crystal  space group  method  K0 [GPa]
Sc3Ni6Si2  Im-3m  DFT-r2SCAN  149
monoclinic ordered WSe0.5S1.5  No. 6  r²SCAN+rVV10  57
orthorhombic B1 Ca2 H1 N2  No. 62  DFT-r2SCAN  72
orthorhombic Cl5 Cs3 Cu1  No. 72  r²SCAN+rVV10  15